Task: estimate the LAK on r2SCAN geometries result for a Ga atom (bonded to 4 O at 1.80 to 1.91 Å) in low-density a-InGaZnO4 (ρ = 4.75 g/cm³) (defect-free, quenched sample 2) (remark: such values missed their lab check; a learned potential made the glass).
Answer: ⁷¹Ga C_Q -19.9 MHz